DFT results

MnBr$_{2}$ [P$\bar{3}$m1, #164], constrained to the CoBr$_{2}$ lattice; rev-vdW-DF2; largest atomic spin magnetic moment 4.371 Bohr magnetons; vs lab value: unstrained MnBr2 (CdI2 type, P-3m1): ordered moment = 5 μB (for Mn)
Ni$_{3}$PF$_{12}$ [Im$\bar{3}$m, #229]; r2SCAN meta-GGA; largest atomic spin magnetic moment 1.590 Bohr magnetons